First-principles data

A free-standing 2D crystal of TaHfSe$_{2}$Te$_{2}$ (space group C2/m) (layer count 1) was studied in optB88-vdW (remark: doubtful), where its average DOS within approximately ±0.2 eV of the Fermi level equals 0.512 states/eV per atom.

Within r2SCAN+SOC, a (100)-oriented surface of Nb$_{6}$VPt intermetallic (space group I4/mmm) (6.8 Å slab) is found to have an average DOS within approximately ±0.2 eV of the Fermi level of 1.125 states/eV per atom.

Within r2SCAN meta-GGA, the (101) surface of Ta4W5 (space group I4/mmm) (6.1 Å film) is found to have an average DOS within approximately ±0.2 eV of the Fermi level of 0.818 states/eV per atom.

A (101) thin film of scandium antimonide Sc$_{2}$Sb (approximately 7 Å thick, with Y on the outermost Sc sites) was studied in WC, where its average DOS within approximately ±0.2 eV of the Fermi level equals 1.726 states/eV per atom.

Within DFT (PBEsol), MnFe2PtNi2 (space group P4mm) (remark: not the ground state) is found to have an average DOS within approximately ±0.2 eV of the Fermi level of 0.880 states/eV per atom, a spin polarization around the Fermi energy of -33.48 %, a Voigt–Reuss–Hill shear modulus of 91.88 GPa, an E$_{VRH}$ of 237.2 GPa, an elastic modulus C$_{11}$ of 330.7 GPa and an elastic modulus C$_{12}$ of 57.62 GPa.

The (11-20) surface of InSnSb (space group R3m) (6.3 Å film) was studied in mBEEF, where its average DOS within approximately ±0.2 eV of the Fermi level equals 0.184 states/eV per atom.

Within DFT (PBEsol), the ordered Ta$_{2}$W$_{0.5}$Mo$_{0.5}$(110) surface (space group P4/mmm) (9.1 Å slab) is found to have an average DOS within approximately ±0.2 eV of the Fermi level of 0.888 states/eV per atom.

Ru2NiAl2 (space group I4mm) was studied in MVS, where its average DOS within approximately ±0.2 eV of the Fermi level equals 1.046 states/eV per atom.

Within HISS, the Ti$_{3}$B$_{3}$N(001) surface (space group Cmcm) (7.5 Å slab) is found to have an average DOS within approximately ±0.2 eV of the Fermi level of 0.326 states/eV per atom.

A (100) thin film of MnAu$_{3}$ intermetallic (approximately 8 Å thick, with Cu on the outermost Au sites) was studied in HSE12s, where its average DOS within approximately ±0.2 eV of the Fermi level equals 0.357 states/eV per atom, its spin polarization around the Fermi energy equals -19.70 % and its largest atomic spin magnetic moment equals 4.660 μ_B.

Within HSE06 hybrid DFT, a (11$\bar{2}$0)-oriented surface of gold antimonide Au$_{2}$Sb (space group P6$_{3}$/mmc) (8.3 Å slab) (remark: doubtful) is found to have an average DOS within approximately ±0.2 eV of the Fermi level of 0.419 states/eV per atom.

Within DFT (PBEsol), Y$_{5}$SbBi$_{4}$ (space group I4/m) is found to have an average DOS within approximately ±0.2 eV of the Fermi level of 0.159 states/eV per atom.